DFT results

1. 4H-SiC, As_Si-Cl_C associate, 4H, charge +1, S = 1/2, hexagonal C and Si sites, approx. Cs symmetry: r2SCAN on HSE06 geometries net spin on all the As atoms 0.00 electrons, net spin on all the C atoms 0.26 electrons, net spin on all the Cl atoms 0.02 electrons, net spin on all the Si atoms 0.71 electrons